## bare MgO(100), surface Mg atom (bonded to 5 O, and to N of the adsorbate; level with the adsorbate-free surface's top heavy atom) beside reacted trisilylamine (rearranged), coverage 0.71 per nm²
r2SCAN ΔSCF on r2SCAN+rVV10 geometries results
remark: its lab check passed, but had no case like this; other products may be lower
Mg 2p3/2 BE shift from the substrate signal: 0.34 eV
Mg 2p3/2 core-level shift excluding final-state screening, relative to the same line of the substrate: 0.28 eV
final-state relaxation term in BE(Mg 2p3/2) − BE(substrate Mg 2p3/2): 0.06 eV